Simulation summary

With r2SCAN, on the structure from HSEsol, we obtain for monoclinic AlAs3Te6 [Cm] an electronic contribution to the dielectric constant (r2SCAN) of 22.34.